Task: estimate the DFT (r2SCAN) result for a Ga atom (bonded to 4 O; 3.24 Å from the defect) at an O vacancy holding two H (charge 0; as two H on metals; the missing O was bonded to 3 Ga; nearest metals Ga at 1.8 Å, Ga at 1.8 Å, Ga at 2.5 Å, Ga at 3.1 Å and Ga at 3.5 Å) in amorphous form of Ga₂O₃ (remark: not checked against measurements; a learned potential made the glass; with the core hole its sign may differ).
Answer: initial-state Ga 1s binding energy relative to the average for gallium in the defect-free film 0.03 eV and ΔE_B(Ga 1s, initial state) with respect to the same site in the defect-free cell 0.13 eV

Q: What does transition-state theory on HSE06-D3(BJ)//r²SCAN+rVV10 give for the reaction O-H* + HfCl4 → O-HfCl3* + HCl at a full inhibitor layer of butylphosphonic acid (bound by BuPO3H2 + OH* → PC4H10O3* + H2O; 5.4 per nm²), less one molecule per cell, on a-Al₂O₃ (7.2 OH/nm²) (1.11 nm² surface unit cell, gas-phase pressure of 10 Pa) (remark: not checked against measurements; from a constrained structure, not a true saddle; one patch of a glass that a learned potential made; the products lie above the transition state; the reference layer relaxed to a lower form; the slab has a lower form; the top may be a constrained point on the way into the layer; with estimated vibrations)?
A: The log10 of the net turnover frequency in s⁻¹ at 150 °C, neglecting competing reactions is 0.6, the log10 of the net turnover frequency in s⁻¹ at 250 °C, neglecting competing reactions is 0.8 and the log10 of the net turnover frequency in s⁻¹ at 350 °C, neglecting competing reactions is 0.9.

Task: estimate the rev-vdW-DF2 result for the reaction Ru(dmbd)(CO)3* → Ru(CH3C(CH)C(CH2)CH3)(CO)3* + H* on Ru(10-15) (dmbd: 2,3-dimethylbutadiene) (remark: this method puts whole depositions too far uphill).
Answer: reaction energy with each species adsorbed separately -1.45 eV

Q: What does RPBE on rescaled r²SCAN geometries give for a free-standing 0.72 nm thick (010) film of PtSi (platinum silicide) (Pnma, orthorhombic) (4 monolayers)?
A: The DOS at E_F is 0.430 states/(eV atom).

Task: estimate the r²SCAN-D4//PBE0-D3(BJ) result for the gas-phase reaction P(OEt)3 → P(OH)(OEt)2 + C2H4 (remark: not checked against measurements).
Answer: one-step enthalpy of the transition state relative to the reactants at 298 K 225.3 kJ mol⁻¹

Q: What does scalar-relativistic CCSD(T) give for the isolated neutral Ne–Pt diatomic system (lowest electronic state found, relative to the separated-atom limit) (remark: not checked against measurements; lacks spin-orbit coupling, which matters here)?
A: The interatomic potential at 0.9 Å is 138.3 eV, the interatomic potential at 1 Å is 86.39 eV, the interatomic potential at 1.1 Å is 53.50 eV, the interatomic potential at 1.2 Å is 32.77 eV, the interatomic potential at 1.3 Å is 19.91 eV and the interatomic potential at 1.4 Å is 12.06 eV.

Task: estimate the HSE06-D3(BJ)//r²SCAN+rVV10 result for the reaction AsH3 → AsH2* + H* (with the H going to the surface's O) on a-HfO₂ (6.7 OH/nm²) (surface cell area 1.19 nm²) (remark: not checked against measurements; one patch of a glass that a learned potential made; other bonds change too).
Answer: energy change of reaction from isolated reactants to adsorbed products -0.11 eV

Task: estimate the RPBE//rev-vdW-DF2 result for cleavage of hydrogen from surface-bound HN(CH₃)₂, with N(CH₃)₂ and H both staying adsorbed, on NiSi₂(111) terminated by silicon (remark: not checked against measurements).
Answer: reaction energy with each species adsorbed separately -0.13 eV

Q: What does r²SCAN+rVV10//rev-vdW-DF2 give for adsorbed CHCNCH on Al/Ir-terminated IrAl(110) (remark: the same calculation in rev-vdW-DF2 missed its lab check)?
A: The formation energy referenced to gas-phase CH₄, NH₃ and H₂ is 5.13 eV.

Q: What does ωB97X-D3(BJ) give for gaseous Pd(allyl)F⁺ (doublet, cation of: (allyl)fluoropalladium)?
A: The Hirshfeld partial charge on palladium is 0.89 e, the Hirshfeld charge of the allyl group is 0.44 e, the Hirshfeld partial charge on fluorine is -0.33 e, the Hirshfeld N_α − N_β for the Pd atom is 0.78, the Hirshfeld spin population on the allyl ligand is 0.02 and the Hirshfeld N_α − N_β for the F atom is 0.20.

Task: estimate the r²SCAN+rVV10 result for 1,3-dimethylimidazol-2-ylidene adsorbed on dried amorphous SiO2, with strained, exposed Si and 1.4 free OH per nm² (adsorbed as the whole molecule, 0.69 per square nanometre) (remark: one small patch, and a learned potential made the glass; the surface is metastable, as it has a lower form).
Answer: surface deformation energy 1.42 eV, adsorbate strain energy (distortion/interaction analysis) 0.14 eV, interaction energy between the distorted adsorbate and distorted surface -4.42 eV and adsorption energy contribution from nonlocal vdW correlation -0.36 eV

Q: What does B3LYP-D4/C-PCM give for the second intermediate in the aqueous oxidation of the Si-Ge bond of SiH2(OH)-Ge(GeH3)3 (a cluster model of SiGe) by peracetic acid (3 further explicit waters, etchant at 1 mol/L, multistep oxidation; at this point: adduct)?
A: The internuclear distance of the scissile Si–Ge bond to the leaving group is 2.406 angstrom.